Computed values

At the PET-MAD-S 1.6 (machine-learned potential) level, Bi2AlS4I [C2/m] shows a heat of formation of -0.73 eV atom⁻¹.
At the DFT-HSE06 level, La5Pb2O12 [No. 12] shows a heat of formation of -2.52 eV atom⁻¹.
According to GAM, Pb2CuO2ClBr [No. 107] has a heat of formation of -0.83 eV atom⁻¹.
At the DFT-r2SCAN level, PdCu15 [P-6m2] shows a heat of formation of 0.00 eV atom⁻¹.
According to PET-MAD-S 1.6 (machine-learned potential), Sc2NaAgTe4 [No. 46] has a heat of formation of -1.11 eV atom⁻¹.
According to DFT-HSE06, SiS2 [C2/c] has a heat of formation of -0.47 eV atom⁻¹. Measurements on SiS2 (Ibam) find a formation enthalpy of -250.6 kJ/mol, or -0.8658 eV/atom (298 K).
According to BLYP, Pd4Cd3Al [No. 139] (remark: doubtful: it includes the strain energy of another functional's geometry) has a heat of formation of -0.39 eV atom⁻¹.
At the DFT-PBEsol level, Na2VS2F [No. 12] shows a heat of formation of -1.61 eV atom⁻¹.